Hf2Sn2O (P-3m1) was studied in DFT-HSE06, where its calculated band-gap energy equals 0.0 eV. Within DFT-PBEsol, AgHg2BSe4 (I-4) is found to have a B0 of 63 GPa. CaThF6 (Fm-3m) was studied in HISS, where its lowest zone-center optical phonon frequency (negative if imaginary) equals 33.42 cm⁻¹. cubic perovskite BaCrO3 (Pm-3m) was studied in DFT-r2SCAN (remark: not the ground state), where its formation enthalpy equals -2.6 eV per atom.